We ran DFT-HSE06 on MgIrSb in F4̄3m and found that its density of electronic states g(E) within roughly 0.2 eV on either side of the Fermi level is 0.474 states/eV per atom and its mean Fermi velocity ⟨v_F⟩ is 8.686 10⁵ m/s.
We ran DFT-r2SCAN on Rb₂SeI₄ in I4/mmm and found that its calculated smallest direct gap is 1.785 eV.
When BeAg₂GeS₄ in I4̄ is calculated with DFT-PBEsol, the B_0 is 76 GPa.
We ran MACE-MPA-0 (machine-learned potential) on ZrZn2Sb in I-4m2 and found that its E_form is -0.32 eV per atom.
When VGaF₆ in R3̄ (+2.25% biaxial strain in the (0001) plane, other dimensions held) is calculated with HSE12s, the largest single-site spin moment (m_max) is 1.680 Bohr magnetons, the elastic strain energy is 1.877 meV atom⁻¹ and the mean in-plane stress σ_∥ (positive = tensile) is 1.058 GPa.
We ran DFT-r2SCAN on Cu₉SnRh₂ in Immm and found that its mean separation ⟨d⟩ between rhodium and its 12 closest neighbors is 2.599 Å.
We ran PET-OMAD-S (machine-learned potential) on Mg₂PtAg in P4/mmm (remark: without LO-TO splitting) and found that its highest Γ-point phonon frequency is 283 cm⁻¹.
We ran HSEsol on CoSbS₄ in C2/m and found that its calculated smallest direct gap is 1.508 eV.
We ran HISS on RhO₂F₆ in P1̄ (at 2 GPa) and found that its largest single-site spin moment (m_max) is 1.294 Bohr magnetons.
When CaSnS₃ in Pnma is calculated with DFT-r2SCAN, the E_form is -1.20 eV per atom.
We ran DFT (LDA) on Zr₃Ir₆Fe₂Co in C2/m and found that its density of electronic states g(E) within roughly 0.4 eV on either side of the Fermi level is 1.052 states/eV per atom, its spin polarisation of the electronic states near the Fermi level is -24.54 % and its largest single-site spin moment (m_max) is 1.676 Bohr magnetons.
We ran optB88-vdW on NbSiAs in P4/nmm (on the lattice of NbSiSb) and found that its density of electronic states g(E) within roughly 0.2 eV on either side of the Fermi level is 0.288 states/eV per atom.
When Sc₂NiAl₈ in P4/mmm is calculated with HSEsol, the volume per atom is 16.2 Å3/atom.
We ran DFT-PBEsol on full-Heusler LuPd₂Sn and found that its E_form is -0.90 eV per atom.
We ran DFT-HSE06 on Ta₂VSi₂Ge in Cmmm (remark: doubtful: it includes the strain energy of another functional's geometry) and found that its E_form is -0.23 eV per atom.
When unstrained BaTa2O6 (orthorhombic) is measured, the band gap is 4.1 eV. When BaTa₂O₆ in P4/mmm (on the lattice of SrTa2O6) is calculated with DFT-PBEsol, the calculated E_gap is 2.21 eV.